Relaxed structures from a DFT study of the etch step *YF3 + *O + HF(g) + HF(g) → *YF3-F + *O-H + HF(g) (HF splitting its H-F bond over YF3 and O, with a second HF as the proton's relay) on fluorinated bixbyite Y2O3(111), with 9.3 F per nm²

They can include metastable forms, forms that only their symmetry keeps from distorting, and reference structures, such as a clean host or a free molecule. Many lattices were held, and may come from another functional. Learned potentials proposed many of the starting structures, and made any amorphous part.

A slab (20 F, 2 H, 63 O and 48 Y atoms), relaxed in r2SCAN+rVV10 with the first 40 atoms held:
133
Lattice="14.9658 0 0 -7.4829 12.9608 0 0 0 25" pbc="T T F"
O -0.028 6.558 6
O -1.793 9.699 6
O 1.81 9.658 6.001
O 3.585 6.307 6.317
O -3.818 6.697 6.316
O 0.222 12.912 6.317
O 9.199 3.11 6.449
O 7.665 6.412 6.45
O 10.955 0.029 6.457
O 5.573 3.434 6.451
O 2.027 3.454 6.459
O 9.457 9.473 6.458
Y -0.003 8.639 6.75
Y 7.278 2.026 6.811
Y 9.565 5.29 6.811
Y 5.596 5.64 6.811
Y -1.866 5.791 6.893
Y 3.394 8.45 6.894
Y -1.538 11.675 6.894
Y 11.103 2.109 7.04
Y 3.754 2.286 7.041
Y 1.62 5.534 7.039
Y 7.582 8.562 7.041
Y -3.504 8.785 7.039
Y 1.873 11.597 7.039
Y 0.318 2.337 7.259
Y -5.621 11.512 7.259
Y 5.294 12.068 7.259
O 1.976 0.774 7.368
O 13.301 1.325 7.368
O 7.161 10.857 7.368
O 5.379 0.816 7.641
O 11.563 4.25 7.64
O 5.496 7.889 7.642
O -0.355 4.382 7.806
O 3.86 10.463 7.806
O -3.515 11.071 7.805
O -1.696 7.598 8.076
O 1.743 7.694 8.076
O -0.058 10.624 8.076
O 7.551 2.277 8.979
O 5.685 5.303 8.97
O 9.214 5.391 8.978
O 11.052 1.892 9.212
O 3.585 2.443 9.213
O 7.789 8.604 9.225
O 1.98 5.156 9.344
O 2.045 12.119 9.347
O 0.329 2.212 9.435
O -4.056 8.649 9.357
O -5.737 11.567 9.428
O 5.414 12.13 9.429
Y 11.038 4.175 9.839
Y 5.827 7.445 9.834
Y 2.073 0.866 9.87
Y 5.601 1.321 9.875
Y 13.179 1.349 9.879
Y 7.205 10.74 9.87
Y 0 4.378 10.007
Y -3.711 10.76 10.006
Y 3.693 10.795 10.011
Y 9.131 1.183 10.141
Y 7.478 4.295 10.114
Y 3.931 4.471 10.118
Y 9.356 7.287 10.148
Y 1.848 7.309 10.193
Y -2.111 7.699 10.19
Y 0.228 10.923 10.19
F 0.005 0.006 10.725
O -1.97 3.463 10.684
O -0.201 6.564 10.676
O 1.921 9.542 10.703
O 5.451 9.505 10.674
O -1.738 9.842 10.677
O -3.464 12.91 10.654
O 7.247 0.049 10.779
O 11.282 6.223 10.829
O 3.916 6.684 10.819
O 5.678 3.28 10.917
O 9.318 3.33 10.969
O 7.416 6.35 11.007
O 12.92 0.988 12.168
O 1.959 1.197 12.157
O 7.604 10.659 12.159
O 0.177 4.291 12.287
O 3.518 4.293 12.342
O -3.927 10.686 12.319
O 3.766 11.015 12.337
O 9.476 0.949 12.375
O 9.375 7.699 12.392
O 1.805 7.467 12.502
O -1.96 7.648 12.503
O 0.076 10.812 12.478
F 11.203 4.285 12.638
F 5.676 7.558 12.631
O 5.651 1.167 12.781
Y 5.629 9.817 12.838
Y 3.773 0.018 12.852
Y 0.023 0.123 12.942
Y -1.723 3.14 12.912
O 7.457 4.181 12.897
Y -0.082 6.469 12.936
Y -1.856 9.781 12.94
Y 3.627 6.431 13.015
Y -3.74 6.558 13.029
Y 1.899 9.696 12.953
Y -0.008 12.927 13.017
Y 9.344 3.126 13.111
Y 5.432 3.286 13.059
Y 7.554 6.387 13.137
Y 1.74 3.154 13.327
Y 9.312 9.748 13.259
Y 11.26 0.002 13.353
O -0.079 2.051 13.909
F -1.852 5.316 13.939
F 3.807 8.705 13.908
F -0.016 8.65 14.033
F -1.987 11.785 14.011
F 5.828 11.83 13.988
F -5.68 11.994 14.024
F 11.297 2.228 14.099
F 5.435 5.478 14.094
F 9.459 5.509 14.114
F 7.437 8.664 14.14
F 3.6 2.175 14.21
F 1.84 5.355 14.225
F -3.825 8.651 14.229
F 1.87 11.81 14.157
F 8.08 1.74 14.556
H 8.72 1.302 15.689
F 3.825 12.933 15.712
H 10.484 0.359 16.077
F 9.246 0.978 16.475

A slab (20 F, 2 H, 63 O and 48 Y atoms), relaxed in r2SCAN+rVV10 with the first 40 atoms held:
133
Lattice="14.9658 0 0 -7.4829 12.9608 0 0 0 25" pbc="T T F"
O -0.028 6.558 6
O -1.793 9.699 6
O 1.81 9.658 6.001
O 3.585 6.307 6.317
O -3.818 6.697 6.316
O 0.222 12.912 6.317
O 9.199 3.11 6.449
O 7.665 6.412 6.45
O 10.955 0.029 6.457
O 5.573 3.434 6.451
O 2.027 3.454 6.459
O 9.457 9.473 6.458
Y -0.003 8.639 6.75
Y 7.278 2.026 6.811
Y 9.565 5.29 6.811
Y 5.596 5.64 6.811
Y -1.866 5.791 6.893
Y 3.394 8.45 6.894
Y -1.538 11.675 6.894
Y 11.103 2.109 7.04
Y 3.754 2.286 7.041
Y 1.62 5.534 7.039
Y 7.582 8.562 7.041
Y -3.504 8.785 7.039
Y 1.873 11.597 7.039
Y 0.318 2.337 7.259
Y -5.621 11.512 7.259
Y 5.294 12.068 7.259
O 1.976 0.774 7.368
O 13.301 1.325 7.368
O 7.161 10.857 7.368
O 5.379 0.816 7.641
O 11.563 4.25 7.64
O 5.496 7.889 7.642
O -0.355 4.382 7.806
O 3.86 10.463 7.806
O -3.515 11.071 7.805
O -1.696 7.598 8.076
O 1.743 7.694 8.076
O -0.058 10.624 8.076
O 7.578 2.27 8.996
O 5.699 5.3 8.976
O 9.224 5.353 9.008
O 11.037 1.883 9.216
O 3.584 2.449 9.215
O 7.799 8.611 9.208
O 1.988 5.161 9.345
O -4.046 8.633 9.334
O 0.319 2.219 9.425
O -5.748 11.537 9.407
O 2.04 12.134 9.366
O 5.41 12.132 9.418
Y 2.057 0.856 9.818
Y 5.822 7.444 9.817
Y 5.556 1.326 9.921
Y 13.187 1.34 9.872
Y 11.022 4.154 9.872
Y 7.2 10.734 9.852
Y 0.012 4.386 10
Y -3.724 10.738 9.985
Y 3.7 10.806 10.018
Y 9.107 1.207 10.124
Y 3.945 4.476 10.128
Y 9.363 7.289 10.131
Y 7.503 4.309 10.212
Y 1.86 7.317 10.2
Y -2.105 7.695 10.186
Y 0.234 10.922 10.2
O -3.532 12.869 10.569
O -1.969 3.459 10.681
O -0.193 6.576 10.674
O 5.449 9.5 10.659
O 1.919 9.564 10.723
O -1.736 9.845 10.685
F -7.461 12.951 10.672
O 7.276 0.072 10.796
O 11.286 6.228 10.825
O 3.918 6.679 10.823
O 5.695 3.296 10.914
O 7.425 6.421 10.973
O 9.344 3.213 11.079
O 12.986 0.92 12.145
O 1.916 1.211 12.11
O 7.595 10.677 12.155
O 0.221 4.309 12.268
O -3.952 10.674 12.296
O 3.836 11.062 12.318
O 3.556 4.282 12.363
O 9.385 7.726 12.382
O 5.419 1.139 12.458
O 1.818 7.47 12.511
O -1.957 7.655 12.499
O 0.045 10.854 12.514
F 5.653 7.57 12.625
O 7.468 4.338 12.728
F 11.158 4.367 12.662
O 9.367 0.909 12.803
Y 5.63 9.815 12.817
Y -3.842 12.955 12.783
Y 0.032 0.136 12.9
Y -1.696 3.159 12.883
Y -0.065 6.476 12.932
Y -1.874 9.772 12.94
Y 7.155 0.002 12.973
Y 3.635 6.416 13.025
Y -3.738 6.58 13.029
Y 1.901 9.725 12.983
Y 5.503 3.247 13.064
Y 7.542 6.469 13.111
Y 1.765 3.163 13.323
Y 9.271 3.285 13.312
Y 9.3 9.759 13.258
Y 3.973 12.906 13.518
H 9.273 0.763 13.763
F 11.461 2.246 13.815
O -0.065 2.061 13.89
F -1.828 5.318 13.918
F 3.815 8.729 13.896
F -0.022 8.663 14.021
F -2.082 11.847 13.986
F -5.699 11.998 14.017
F 7.33 2.034 14.056
F 5.46 5.47 14.093
F 9.415 5.562 14.146
F 7.421 8.693 14.133
F 5.877 11.813 14.092
F 3.616 2.123 14.185
F 1.853 5.351 14.231
F -3.809 8.686 14.225
F 2.093 11.606 14.236
F 9.558 2.499 15.463
F 10.812 0.588 15.575
H 10.215 1.602 15.596

A slab (20 F, 2 H, 63 O and 48 Y atoms), relaxed in r2SCAN+rVV10 with the first 40 atoms held:
133
Lattice="14.9658 0 0 -7.4829 12.9608 0 0 0 25" pbc="T T F"
O -0.028 6.558 6
O -1.793 9.699 6
O 1.81 9.658 6.001
O 3.585 6.307 6.317
O -3.818 6.697 6.316
O 0.222 12.912 6.317
O 9.199 3.11 6.449
O 7.665 6.412 6.45
O 10.955 0.029 6.457
O 5.573 3.434 6.451
O 2.027 3.454 6.459
O 9.457 9.473 6.458
Y -0.003 8.639 6.75
Y 7.278 2.026 6.811
Y 9.565 5.29 6.811
Y 5.596 5.64 6.811
Y -1.866 5.791 6.893
Y 3.394 8.45 6.894
Y -1.538 11.675 6.894
Y 11.103 2.109 7.04
Y 3.754 2.286 7.041
Y 1.62 5.534 7.039
Y 7.582 8.562 7.041
Y -3.504 8.785 7.039
Y 1.873 11.597 7.039
Y 0.318 2.337 7.259
Y -5.621 11.512 7.259
Y 5.294 12.068 7.259
O 1.976 0.774 7.368
O 13.301 1.325 7.368
O 7.161 10.857 7.368
O 5.379 0.816 7.641
O 11.563 4.25 7.64
O 5.496 7.889 7.642
O -0.355 4.382 7.806
O 3.86 10.463 7.806
O -3.515 11.071 7.805
O -1.696 7.598 8.076
O 1.743 7.694 8.076
O -0.058 10.624 8.076
O 7.577 2.267 8.996
O 5.695 5.298 8.973
O 9.231 5.362 8.998
O 11.031 1.882 9.218
O 3.577 2.446 9.213
O 7.807 8.619 9.205
O 1.981 5.154 9.347
O -4.033 8.645 9.341
O 0.312 2.213 9.428
O -5.745 11.549 9.414
O 2.035 12.131 9.359
O 5.414 12.133 9.414
Y 2.052 0.86 9.828
Y 11.038 4.159 9.848
Y 5.823 7.45 9.817
Y 5.564 1.319 9.914
Y 13.175 1.336 9.883
Y 7.201 10.739 9.851
Y 0.004 4.377 10.006
Y -3.715 10.75 9.992
Y 3.698 10.803 10.009
Y 9.097 1.179 10.144
Y 3.938 4.469 10.122
Y 9.372 7.294 10.121
Y 7.488 4.318 10.174
Y 1.856 7.313 10.198
Y -2.096 7.705 10.188
Y 0.243 10.929 10.217
O 5.454 9.5 10.648
O -3.53 12.882 10.592
O -1.974 3.449 10.688
O -0.196 6.566 10.677
O 1.926 9.552 10.727
O -1.718 9.855 10.709
F -7.48 12.957 10.695
O 7.245 0.062 10.795
O 11.295 6.231 10.818
O 3.916 6.674 10.813
O 5.692 3.29 10.906
O 7.438 6.428 10.944
O 9.345 3.238 11.038
O 1.901 1.211 12.124
O 12.948 0.943 12.191
O 7.59 10.679 12.16
O 3.869 11.109 12.25
O 0.194 4.293 12.28
O -3.961 10.664 12.288
O 3.557 4.276 12.358
O 9.39 7.713 12.383
O 5.422 1.164 12.535
O 1.818 7.445 12.508
O -1.955 7.654 12.501
F 11.185 4.341 12.623
F 5.68 7.564 12.573
O 0.107 10.871 12.569
O 9.38 0.843 12.653
O 7.475 4.355 12.665
Y 5.626 9.821 12.804
Y -3.846 12.959 12.796
Y 0.015 0.137 12.919
Y -1.722 3.137 12.907
Y -0.069 6.459 12.934
Y 3.647 6.411 13.01
Y -3.727 6.576 13.02
Y 1.921 9.678 13.005
Y -1.85 9.775 12.952
Y 7.146 0.011 13.052
Y 5.504 3.27 13.054
Y 7.553 6.477 13.082
Y 9.277 3.286 13.167
Y 1.754 3.159 13.333
Y 9.303 9.758 13.254
Y 3.923 12.856 13.539
H 9.36 0.882 13.644
F 3.856 8.666 13.835
O -0.077 2.056 13.918
F -1.85 5.319 13.932
F 7.486 2.133 14.04
F 11.387 2.269 13.969
F -0.015 8.635 14.013
F -2.135 11.821 13.957
F -5.707 11.994 14.022
F 5.484 5.477 14.08
F 9.431 5.495 14.119
F 7.421 8.681 14.125
F 5.861 11.82 14.11
F 3.596 2.155 14.211
F 1.851 5.342 14.228
F -3.813 8.67 14.223
F 2.637 11.191 14.469
F 9.877 0.679 15.158
F 0.35 12.584 15.241
H 8.788 0.026 15.345

A slab (20 F, 2 H, 63 O and 48 Y atoms), relaxed in r2SCAN+rVV10 with the first 40 atoms held:
133
Lattice="14.9658 0 0 -7.4829 12.9608 0 0 0 25" pbc="T T F"
O -0.028 6.558 6
O -1.793 9.699 6
O 1.81 9.658 6.001
O 3.585 6.307 6.317
O -3.818 6.697 6.316
O 0.222 12.912 6.317
O 9.199 3.11 6.449
O 7.665 6.412 6.45
O 10.955 0.029 6.457
O 5.573 3.434 6.451
O 2.027 3.454 6.459
O 9.457 9.473 6.458
Y -0.003 8.639 6.75
Y 7.278 2.026 6.811
Y 9.565 5.29 6.811
Y 5.596 5.64 6.811
Y -1.866 5.791 6.893
Y 3.394 8.45 6.894
Y -1.538 11.675 6.894
Y 11.103 2.109 7.04
Y 3.754 2.286 7.041
Y 1.62 5.534 7.039
Y 7.582 8.562 7.041
Y -3.504 8.785 7.039
Y 1.873 11.597 7.039
Y 0.318 2.337 7.259
Y -5.621 11.512 7.259
Y 5.294 12.068 7.259
O 1.976 0.774 7.368
O 13.301 1.325 7.368
O 7.161 10.857 7.368
O 5.379 0.816 7.641
O 11.563 4.25 7.64
O 5.496 7.889 7.642
O -0.355 4.382 7.806
O 3.86 10.463 7.806
O -3.515 11.071 7.805
O -1.696 7.598 8.076
O 1.743 7.694 8.076
O -0.058 10.624 8.076
O 7.554 2.289 8.99
O 5.685 5.305 8.972
O 9.216 5.402 8.991
O 11.058 1.892 9.21
O 3.579 2.442 9.214
O 7.791 8.616 9.211
O 2.051 12.117 9.345
O 0.322 2.219 9.434
O 1.99 5.159 9.352
O -4.05 8.639 9.35
O -5.747 11.555 9.419
O 5.408 12.132 9.428
Y 2.065 0.86 9.85
Y 11.04 4.179 9.836
Y 5.81 7.451 9.809
Y 5.594 1.314 9.91
Y 13.176 1.355 9.878
Y 7.203 10.739 9.853
Y 0.011 4.38 10.011
Y -3.715 10.752 9.995
Y 3.692 10.799 10.01
Y 9.131 1.188 10.134
Y 3.947 4.454 10.123
Y 9.353 7.301 10.146
Y 7.485 4.319 10.172
Y 1.875 7.307 10.204
Y -2.106 7.695 10.194
Y 0.228 10.918 10.184
O -3.504 12.887 10.608
F -0.005 0.006 10.711
O -1.967 3.475 10.694
O -0.174 6.581 10.696
O 1.921 9.538 10.707
O 5.451 9.497 10.68
O -1.741 9.836 10.677
O 7.265 0.038 10.755
O 11.282 6.223 10.843
O 3.934 6.655 10.849
O 5.688 3.281 10.912
O 9.346 3.316 10.967
O 7.381 6.439 10.997
O 1.938 1.193 12.141
O 7.608 10.669 12.144
O 12.91 0.995 12.169
O 0.202 4.295 12.294
O -3.928 10.68 12.311
O 3.77 11.018 12.335
O 9.449 0.952 12.4
O 3.558 4.242 12.363
O 9.378 7.711 12.394
O -1.956 7.648 12.511
O 0.065 10.821 12.475
O 5.572 1.12 12.57
O 1.867 7.476 12.555
O 7.48 4.294 12.703
F 11.197 4.288 12.69
Y 3.738 0.005 12.816
F 5.564 7.598 12.798
Y 5.655 9.852 12.823
Y 0.012 0.128 12.929
Y -1.722 3.149 12.918
Y -0.064 6.479 12.942
Y 1.877 9.722 12.948
Y -1.863 9.787 12.937
Y 7.424 0.001 12.988
Y 3.637 6.323 13.033
Y -3.743 6.558 13.037
Y 9.297 3.136 13.108
Y 5.54 3.216 13.062
Y 7.539 6.434 13.122
Y 1.759 3.125 13.327
Y 9.317 9.757 13.26
Y 11.234 0.021 13.352
O -0.079 2.05 13.909
F -1.827 5.325 13.941
F -0.011 8.659 14.029
F -1.995 11.819 13.994
F 5.844 11.829 13.981
F -5.698 11.993 14.02
F 11.281 2.206 14.114
F 5.474 5.411 14.109
F 9.42 5.53 14.125
F 7.435 8.708 14.134
F 7.605 2.016 14.172
F 3.634 2.111 14.188
F 1.871 5.318 14.244
F -3.822 8.664 14.233
F 3.78 8.944 14.204
F 1.882 11.779 14.16
H 3.871 9.692 15.395
F 3.925 12.705 15.705
H 3.925 11.763 15.938
F 3.974 10.291 16.174

A slab (20 F, 2 H, 63 O and 48 Y atoms), relaxed in r2SCAN+rVV10 with the first 40 atoms held:
133
Lattice="14.9658 0 0 -7.4829 12.9608 0 0 0 25" pbc="T T F"
O -0.028 6.558 6
O -1.793 9.699 6
O 1.81 9.658 6.001
O 3.585 6.307 6.317
O -3.818 6.697 6.316
O 0.222 12.912 6.317
O 9.199 3.11 6.449
O 7.665 6.412 6.45
O 10.955 0.029 6.457
O 5.573 3.434 6.451
O 2.027 3.454 6.459
O 9.457 9.473 6.458
Y -0.003 8.639 6.75
Y 7.278 2.026 6.811
Y 9.565 5.29 6.811
Y 5.596 5.64 6.811
Y -1.866 5.791 6.893
Y 3.394 8.45 6.894
Y -1.538 11.675 6.894
Y 11.103 2.109 7.04
Y 3.754 2.286 7.041
Y 1.62 5.534 7.039
Y 7.582 8.562 7.041
Y -3.504 8.785 7.039
Y 1.873 11.597 7.039
Y 0.318 2.337 7.259
Y -5.621 11.512 7.259
Y 5.294 12.068 7.259
O 1.976 0.774 7.368
O 13.301 1.325 7.368
O 7.161 10.857 7.368
O 5.379 0.816 7.641
O 11.563 4.25 7.64
O 5.496 7.889 7.642
O -0.355 4.382 7.806
O 3.86 10.463 7.806
O -3.515 11.071 7.805
O -1.696 7.598 8.076
O 1.743 7.694 8.076
O -0.058 10.624 8.076
O 7.553 2.284 8.99
O 5.683 5.308 8.97
O 9.225 5.395 8.98
O 11.051 1.887 9.216
O 3.578 2.447 9.215
O 7.791 8.611 9.216
O -4.046 8.64 9.343
O 0.317 2.213 9.43
O 1.98 5.156 9.351
O -5.747 11.551 9.417
O 2.056 12.129 9.364
O 5.411 12.13 9.425
Y 2.065 0.86 9.837
Y 11.043 4.178 9.841
Y 5.822 7.442 9.823
Y 5.583 1.32 9.92
Y 13.176 1.344 9.877
Y 7.203 10.735 9.857
Y 0.003 4.374 10.01
Y -3.714 10.749 9.992
Y 3.701 10.8 10.012
Y 9.115 1.208 10.144
Y 7.489 4.311 10.148
Y 3.939 4.468 10.126
Y 9.361 7.294 10.135
Y 1.857 7.306 10.199
Y -2.102 7.698 10.19
Y 0.239 10.915 10.188
O -3.513 12.884 10.597
F 0.001 0.005 10.702
O -1.969 3.446 10.706
O -0.194 6.562 10.682
O 1.941 9.548 10.726
O 5.445 9.5 10.671
O -1.735 9.841 10.678
O 7.259 0.032 10.75
O 11.292 6.226 10.833
O 3.916 6.674 10.829
O 5.686 3.301 10.909
O 9.345 3.337 10.975
O 7.42 6.394 10.984
O 1.937 1.199 12.133
O 7.598 10.667 12.144
O 12.913 0.936 12.193
O 0.193 4.284 12.291
O -3.928 10.68 12.308
O 9.366 1.019 12.449
O 3.547 4.27 12.364
O 9.387 7.724 12.375
O 3.812 11.052 12.372
O 5.548 1.136 12.526
O 1.815 7.464 12.515
O -1.946 7.656 12.508
O 0.074 10.818 12.482
F 5.66 7.555 12.633
F 11.208 4.3 12.667
Y 3.729 0.005 12.803
O 7.467 4.251 12.78
Y 5.64 9.796 12.824
Y 0.046 0.124 12.914
Y -1.719 3.13 12.926
Y -0.073 6.465 12.939
Y -1.857 9.786 12.936
Y 3.636 6.406 13.025
Y -3.733 6.572 13.027
Y 1.898 9.697 12.97
Y -0.108 12.948 12.978
Y 5.49 3.235 13.056
Y 7.554 6.418 13.116
Y 9.322 3.204 13.152
Y 11.136 0.068 13.309
Y 1.76 3.147 13.325
Y 9.311 9.754 13.25
O -0.069 2.038 13.908
F -1.834 5.315 13.939
F 3.812 8.718 13.913
F -0.003 8.663 14.042
F -2.001 11.833 13.982
F -5.68 11.998 14.011
F 11.326 2.217 14.071
F 5.462 5.462 14.091
F 9.447 5.56 14.084
F 7.43 8.672 14.125
F 3.629 2.117 14.183
F 1.853 5.341 14.232
F -3.819 8.668 14.227
F 6.084 11.688 14.199
F 1.869 11.832 14.166
F 7.389 1.916 14.333
H 5.224 12.192 15.187
H 8.199 2.54 15.345
F 4.405 12.639 15.513
F 8.964 3.093 15.603

A slab (20 F, 2 H, 63 O and 48 Y atoms), relaxed in r2SCAN+rVV10 with the first 40 atoms held:
133
Lattice="14.9658 0 0 -7.4829 12.9608 0 0 0 25" pbc="T T F"
O -0.028 6.558 6
O -1.793 9.699 6
O 1.81 9.658 6.001
O 3.585 6.307 6.317
O -3.818 6.697 6.316
O 0.222 12.912 6.317
O 9.199 3.11 6.449
O 7.665 6.412 6.45
O 10.955 0.029 6.457
O 5.573 3.434 6.451
O 2.027 3.454 6.459
O 9.457 9.473 6.458
Y -0.003 8.639 6.75
Y 7.278 2.026 6.811
Y 9.565 5.29 6.811
Y 5.596 5.64 6.811
Y -1.866 5.791 6.893
Y 3.394 8.45 6.894
Y -1.538 11.675 6.894
Y 11.103 2.109 7.04
Y 3.754 2.286 7.041
Y 1.62 5.534 7.039
Y 7.582 8.562 7.041
Y -3.504 8.785 7.039
Y 1.873 11.597 7.039
Y 0.318 2.337 7.259
Y -5.621 11.512 7.259
Y 5.294 12.068 7.259
O 1.976 0.774 7.368
O 13.301 1.325 7.368
O 7.161 10.857 7.368
O 5.379 0.816 7.641
O 11.563 4.25 7.64
O 5.496 7.889 7.642
O -0.355 4.382 7.806
O 3.86 10.463 7.806
O -3.515 11.071 7.805
O -1.696 7.598 8.076
O 1.743 7.694 8.076
O -0.058 10.624 8.076
O 7.55 2.277 8.978
O 5.683 5.303 8.97
O 9.214 5.391 8.977
O 11.051 1.893 9.213
O 3.585 2.443 9.214
O 7.789 8.603 9.225
O 1.981 5.155 9.345
O 2.044 12.12 9.347
O 0.329 2.212 9.435
O -4.056 8.649 9.357
O -5.737 11.567 9.428
O 5.414 12.131 9.429
Y 11.037 4.174 9.841
Y 5.826 7.444 9.835
Y 2.072 0.865 9.871
Y 5.599 1.323 9.876
Y 13.179 1.35 9.878
Y 7.205 10.74 9.87
Y 0 4.378 10.007
Y -3.71 10.76 10.006
Y 3.693 10.795 10.01
Y 9.13 1.184 10.142
Y 7.477 4.295 10.107
Y 3.931 4.471 10.12
Y 9.356 7.287 10.149
Y 1.848 7.309 10.194
Y -2.11 7.699 10.19
Y 0.228 10.923 10.19
F 0.006 0.006 10.724
O -1.97 3.463 10.683
O -0.201 6.564 10.677
O 1.92 9.542 10.702
O 5.451 9.505 10.673
O -1.738 9.842 10.677
O -3.465 12.91 10.654
O 7.245 0.05 10.779
O 11.282 6.223 10.829
O 3.916 6.684 10.821
O 5.68 3.281 10.92
O 9.314 3.332 10.97
O 7.416 6.346 11.008
O 12.92 0.988 12.166
O 1.959 1.197 12.159
O 7.603 10.661 12.159
O 0.176 4.291 12.288
O 3.517 4.292 12.345
O -3.928 10.686 12.319
O 3.765 11.014 12.336
O 9.475 0.95 12.375
O 9.375 7.7 12.392
O 1.804 7.468 12.502
O -1.959 7.648 12.502
O 0.075 10.812 12.478
F 11.202 4.285 12.635
F 5.676 7.559 12.632
O 5.648 1.167 12.784
Y 5.629 9.817 12.838
Y 3.772 0.016 12.854
Y 0.022 0.122 12.942
Y -1.724 3.14 12.912
O 7.456 4.18 12.913
Y -0.082 6.468 12.937
Y -1.857 9.781 12.94
Y 3.627 6.432 13.017
Y -3.74 6.558 13.029
Y 1.899 9.696 12.953
Y -0.009 12.928 13.017
Y 9.342 3.126 13.113
Y 5.431 3.286 13.064
Y 7.554 6.386 13.14
Y 11.26 0.002 13.35
Y 1.739 3.154 13.33
Y 9.312 9.748 13.259
O -0.081 2.051 13.91
F -1.853 5.315 13.94
F 3.807 8.706 13.908
F -0.016 8.652 14.035
F -1.989 11.784 14.01
F 5.828 11.83 13.987
F -5.681 11.995 14.027
F 11.298 2.229 14.097
F 5.431 5.481 14.096
F 9.462 5.511 14.116
F 7.436 8.665 14.14
F 3.599 2.18 14.218
F 1.838 5.357 14.225
F -3.823 8.653 14.227
F 1.87 11.811 14.159
F 8.077 1.735 14.557
H 8.743 1.332 15.685
F 3.838 12.941 15.701
H 10.508 0.39 16.07
F 9.292 1.041 16.47

A slab (19 F, 1 H, 63 O and 48 Y atoms), relaxed in r2SCAN+rVV10 with the first 40 atoms held:
131
Lattice="14.9658 0 0 -7.4829 12.9608 0 0 0 25" pbc="T T F"
O -0.028 6.558 6
O -1.793 9.699 6
O 1.81 9.658 6.001
O 3.585 6.307 6.317
O -3.818 6.697 6.316
O 0.222 12.912 6.317
O 9.199 3.11 6.449
O 7.666 6.412 6.45
O 10.955 0.029 6.457
O 5.573 3.434 6.451
O 2.027 3.454 6.459
O 9.456 9.473 6.458
Y 7.278 2.026 6.811
Y 9.565 5.29 6.811
Y 5.596 5.64 6.811
Y -0.003 8.638 6.75
Y -1.866 5.791 6.893
Y 3.394 8.45 6.894
Y -1.538 11.675 6.894
Y 11.103 2.109 7.04
Y 3.754 2.286 7.041
Y 1.62 5.534 7.039
Y 7.582 8.562 7.041
Y -3.504 8.785 7.039
Y 1.874 11.597 7.039
Y 0.318 2.337 7.259
Y -5.621 11.512 7.259
Y 5.294 12.068 7.259
O 1.976 0.774 7.368
O 13.301 1.325 7.368
O 7.161 10.858 7.368
O 5.379 0.816 7.641
O 11.563 4.25 7.64
O 5.496 7.889 7.642
O -0.355 4.382 7.806
O 3.86 10.464 7.806
O -3.515 11.072 7.805
O -1.696 7.598 8.076
O 1.743 7.694 8.076
O -0.058 10.624 8.076
O 7.568 2.265 8.996
O 5.682 5.305 8.973
O 9.227 5.379 8.985
O 11.059 1.891 9.198
O 3.575 2.441 9.215
O 7.791 8.624 9.213
O -4.054 8.639 9.336
O 2.051 12.113 9.349
O 0.332 2.224 9.415
O 1.98 5.149 9.351
O -5.756 11.567 9.422
O 5.399 12.158 9.455
Y 13.196 1.396 9.745
Y 11.027 4.175 9.845
Y 5.815 7.45 9.829
Y 2.077 0.857 9.853
Y 5.601 1.309 9.915
Y 7.204 10.731 9.871
Y 0.014 4.39 10.009
Y -3.721 10.745 9.997
Y 3.676 10.788 10.027
Y 3.946 4.458 10.129
Y 9.355 7.291 10.126
Y 9.137 1.167 10.18
Y 7.487 4.302 10.168
Y 1.858 7.304 10.199
Y -2.112 7.695 10.189
Y 0.223 10.911 10.191
O -3.5 12.878 10.602
F -0.023 0.038 10.738
O -1.965 3.411 10.719
O -0.2 6.564 10.677
O 1.924 9.533 10.708
O 5.445 9.516 10.683
O -1.752 9.832 10.671
O 7.263 0.029 10.763
O 11.286 6.22 10.822
O 3.916 6.667 10.829
O 5.682 3.279 10.909
O 9.351 3.294 10.97
O 7.418 6.414 10.959
H 5.167 12.86 11.651
O 12.798 0.762 12.08
O 1.959 1.172 12.149
O 7.619 10.667 12.147
O 0.187 4.302 12.288
O -3.935 10.669 12.312
O 3.545 4.255 12.363
O 9.384 7.707 12.371
O 3.764 11.041 12.372
O 9.389 0.951 12.48
O 1.814 7.447 12.506
O -1.966 7.638 12.511
O 0.047 10.796 12.46
O 5.561 1.124 12.562
F 11.172 4.32 12.642
F 5.659 7.561 12.633
O 7.483 4.286 12.68
Y -3.726 12.955 12.816
Y -1.731 3.209 12.919
Y -0.073 6.48 12.941
Y -1.861 9.778 12.935
Y 5.611 9.825 12.857
Y 0.098 0.05 12.96
Y 3.64 6.398 13.025
Y -3.761 6.563 13.028
Y 1.882 9.69 12.962
Y -0.078 12.946 13.009
Y 9.286 3.118 13.116
Y 5.538 3.223 13.064
Y 7.549 6.419 13.098
Y 1.766 3.137 13.299
Y 9.314 9.73 13.263
Y 3.61 12.901 13.683
O -0.14 2.015 13.792
F -1.836 5.283 13.935
F 3.799 8.695 13.899
F 11.37 2.237 13.968
F -0.017 8.637 14.029
F -2.007 11.808 13.998
F 5.894 11.808 13.964
F 5.484 5.447 14.073
F 9.422 5.532 14.126
F 7.433 8.677 14.126
F -5.671 11.976 14.05
F 3.616 2.118 14.186
F 7.538 2.05 14.178
F 1.848 5.323 14.224
F -3.839 8.64 14.236
F 1.739 11.713 14.184
F 3.823 12.887 15.683
